DFT results

Li2ZnSnS4 (space group Pmn2_1) was studied in r2SCAN+rVV10, where its theoretical energy band gap equals 2.34 eV. As measured, Li2ZnSnS4 (phase not stated) has a band gap of 2.87 eV.

Within r2SCAN+rVV10, MnAs2Se4(0001) surface (space group R-3m) is found to have a specific surface energy of 0.15 J/m^2.

ordered Ta0.5Nb0.5S2 (space group Pm) was studied in r2SCAN+rVV10, where its crystal density equals 5.65 g/cm3, its energy above the convex hull of competing phases equals -5 meV per atom and its cohesive energy per atom equals 5.76 eV/atom.

SrSm2FeS5(102) surface (space group I4/mcm) was studied in DFT-r2SCAN, where its specific surface energy equals 0.57 J/m^2.

defect chalcopyrite zinc indium telluride was studied in DFT-r2SCAN, where its crystal density equals 5.56 g/cm3, its energy above the convex hull of competing phases equals -16 meV per atom and its cohesive energy per atom equals 2.70 eV/atom. When it is measured, the density is 5.83 g/cm³ (defect chalcopyrite).

Sn5V3O12F (space group P6_3/m) was studied in DFT-r2SCAN, where its cell volume per atom equals 15.9 Å³ per atom.

Within DFT-r2SCAN, CuCrVS4 (space group Imma) is found to have a maximum local magnetic moment of 2.74 μB, a volume magnetization μ_0M of 0.39 T, an absolute spin polarisation at the Fermi level of 81 % and an energy by which FM order is favored over the best competing order of 26 meV per magnetic atom.

Within DFT-HSE06, CaAl2P2 (space group P6_3/mmc) is found to have a cell volume per atom of 21.3 Å³ per atom.